NdTe3 (Cmcm)
functional: r2SCAN+rVV10
remark: metallic, and in good metals electrons carry most of the heat
bulk-to-shear modulus ratio: 1.81
longitudinal sound velocity vL: 3.33 km/s
S-wave velocity VS: 1.88 km/s
average acoustic velocity: 2.09 km/s
T_Debye: 198 K
minimum lattice contribution to the thermal conductivity: 0.40 W m-1 K-1

V4AlC2 (Cmcm, no. 63)
functional: r²SCAN
remark: metallic, and in good metals electrons carry most of the heat
bulk-to-shear modulus ratio: 1.76
longitudinal sound velocity vL: 8.35 km/s
S-wave velocity VS: 4.75 km/s
average acoustic velocity: 5.28 km/s
T_Debye: 701 K
minimum lattice contribution to the thermal conductivity: 2.0 W m-1 K-1

KNiCl3 (P63cm)
functional: r2SCAN+U
bulk-to-shear modulus ratio: 2.31
longitudinal sound velocity vL: 3.44 km/s
S-wave velocity VS: 1.80 km/s
average acoustic velocity: 2.02 km/s
T_Debye: 208 K
minimum lattice contribution to the thermal conductivity: 0.47 W m-1 K-1

Sr2MnIrO6 (I4/m, no. 87)
functional: r2SCAN+U
bulk-to-shear modulus ratio: 2.28
longitudinal sound velocity vL: 5.80 km/s
S-wave velocity VS: 3.05 km/s
average acoustic velocity: 3.41 km/s
T_Debye: 442 K
minimum lattice contribution to the thermal conductivity: 1.3 W m-1 K-1

DyFeB4 (Pbam, no. 55)
functional: r²SCAN
remark: metallic, and in good metals electrons carry most of the heat
bulk-to-shear modulus ratio: 1.04
longitudinal sound velocity vL: 7.75 km/s
S-wave velocity VS: 5.03 km/s
average acoustic velocity: 5.52 km/s
T_Debye: 775 K
minimum lattice contribution to the thermal conductivity: 2.2 W m-1 K-1

Ca5Au2Cd (I4/mcm)
functional: r²SCAN
remark: metallic, and in good metals electrons carry most of the heat
bulk-to-shear modulus ratio: 2.17
longitudinal sound velocity vL: 3.36 km/s
S-wave velocity VS: 1.80 km/s
average acoustic velocity: 2.01 km/s
T_Debye: 194 K
minimum lattice contribution to the thermal conductivity: 0.41 W m-1 K-1

NiZrSe2 (P2/m, no. 10)
functional: r²SCAN
remark: metallic, and in good metals electrons carry most of the heat
bulk-to-shear modulus ratio: 2.01
longitudinal sound velocity vL: 4.68 km/s
S-wave velocity VS: 2.56 km/s
average acoustic velocity: 2.85 km/s
T_Debye: 316 K
minimum lattice contribution to the thermal conductivity: 0.75 W m-1 K-1

Y2Pd3AgSn4 (P-4m2, no. 115)
functional: r²SCAN
remark: metallic, and in good metals electrons carry most of the heat
bulk-to-shear modulus ratio: 4.28
longitudinal sound velocity vL: 3.98 km/s
S-wave velocity VS: 1.68 km/s
average acoustic velocity: 1.90 km/s
T_Debye: 202 K
minimum lattice contribution to the thermal conductivity: 0.52 W m-1 K-1

Ca3Ir2Zn9 (Immm, no. 71)
functional: r²SCAN
remark: metallic, and in good metals electrons carry most of the heat
bulk-to-shear modulus ratio: 2.17
longitudinal sound velocity vL: 4.03 km/s
S-wave velocity VS: 2.15 km/s
average acoustic velocity: 2.40 km/s
T_Debye: 274 K
minimum lattice contribution to the thermal conductivity: 0.68 W m-1 K-1

GaGeO3 (P-31m, no. 162)
functional: r²SCAN
bulk-to-shear modulus ratio: 2.15
longitudinal sound velocity vL: 6.60 km/s
S-wave velocity VS: 3.53 km/s
average acoustic velocity: 3.95 km/s
T_Debye: 507 K
minimum lattice contribution to the thermal conductivity: 1.4 W m-1 K-1

CoMn3O8 (P63mc)
functional: r2SCAN+U
bulk-to-shear modulus ratio: 1.74
longitudinal sound velocity vL: 7.51 km/s
S-wave velocity VS: 4.29 km/s
average acoustic velocity: 4.76 km/s
T_Debye: 662 K
minimum lattice contribution to the thermal conductivity: 1.9 W m-1 K-1

C12H12CoN8 (P21/c, no. 14)
functional: r2SCAN+rVV10
bulk-to-shear modulus ratio: 2.17
longitudinal sound velocity vL: 4.86 km/s
S-wave velocity VS: 2.60 km/s
average acoustic velocity: 2.90 km/s
T_Debye: 414 K
minimum lattice contribution to the thermal conductivity: 1.3 W m-1 K-1

NiPdS2 (P-4m2)
functional: r²SCAN
bulk-to-shear modulus ratio: 4.99
longitudinal sound velocity vL: 5.07 km/s
S-wave velocity VS: 2.01 km/s
average acoustic velocity: 2.28 km/s
T_Debye: 263 K
minimum lattice contribution to the thermal conductivity: 0.76 W m-1 K-1

PbZn4SiTeO10 (Pnma)
functional: r²SCAN
bulk-to-shear modulus ratio: 2.23
longitudinal sound velocity vL: 5.49 km/s
S-wave velocity VS: 2.91 km/s
average acoustic velocity: 3.25 km/s
T_Debye: 418 K
minimum lattice contribution to the thermal conductivity: 1.2 W m-1 K-1

C3H3N7O3 (P-1, no. 2)
functional: r2SCAN+rVV10
bulk-to-shear modulus ratio: 1.89
longitudinal sound velocity vL: 3.90 km/s
S-wave velocity VS: 2.17 km/s
average acoustic velocity: 2.42 km/s
T_Debye: 329 K
minimum lattice contribution to the thermal conductivity: 0.96 W m-1 K-1

Sr4LaMg5 (P4/mmm, no. 123)
functional: r²SCAN
remark: metallic, and in good metals electrons carry most of the heat
bulk-to-shear modulus ratio: 1.65
longitudinal sound velocity vL: 3.77 km/s
S-wave velocity VS: 2.18 km/s
average acoustic velocity: 2.42 km/s
T_Debye: 218 K
minimum lattice contribution to the thermal conductivity: 0.42 W m-1 K-1